Computed values

Formula; Case; Functional; Remark; Transition level above valence band of amorphous SiO2 (+1/0) [eV]; Transition level below conduction band of amorphous SiO2 (+1/0) [eV]
O at an interstitial site near the interface between (112̄0)-oriented 4H-SiC and its SiO₂ overlayer; amorphous SiO₂ layer, 0.6 Å away from interface 1, bonded to 2 silicon atom(s) when the charge is +2 and 2 when it is -2; hybrid DFT (HSE06); "one site in one model; a metastable level; the defect moves or rebonds away from this site; this method missed its lab check"; 3.22; 4.25